DFT results

## O-vacancy defect near the Hf0.5Zr0.5O2(100) (orthorhombic)/SiO2 (amorphous) interface, interface 2 + 1.8 Å into o-Hf0.5Zr0.5O2, 1 hafnium + 2 zirconium neighbours
HISS results
remark: one site in one model; a metastable level in HSE06; the same calculation in HSE06 missed its lab check
trap level E_t(0/-1) referenced to E_V of orthorhombic Hf0.5Zr0.5O2: 5.80 eV
trap level E_t(-1/-2) referenced to E_V of orthorhombic Hf0.5Zr0.5O2: 5.73 eV